Simulation summary

AlWTi (I4mm) by optB88-vdW => enthalpy of formation -0.15 eV atom⁻¹
Cu₂SiSe₂Te (Imm2) by r2SCAN-L (remark: doubtful: the gap is so narrow that the bands may be inverted) => CBM effective mass 0.27 m_e
ZnCd₃S₃Se (R3m) by DFT (LDA) => volume per atom 23.3 Å³ per atom
RuNb₂ (I4/mmm) by hybrid DFT (HSE06) => bulk elastic modulus 240 GPa
Ir₃Cr (Pm3̄m), +3% uniaxial strain along [111] by DFT (PBEsol) (remark: without LO-TO splitting) => maximum zone-center phonon frequency (no LO-TO splitting) 198 cm^-1
Y4Co4Si3Ge (I4mm) by PET-OMat-S (machine-learned potential) => enthalpy of formation -0.73 eV atom⁻¹
Al₂GaInN₄ (P4̄2m), +2.4% biaxial strain in the (110) plane, other dimensions held by hybrid DFT (HSE06) => calculated VBM–CBM gap 2.72 eV
Sn₂ScMg (P4/mmm) by DFT (LDA) => volume per atom 21.4 Å³ per atom